Computed values

Q: What does r²SCAN+rVV10 give for ZrSiSe$_4$ in Cmcm?
A: The net magnetic moment is 0.00 μB/atom.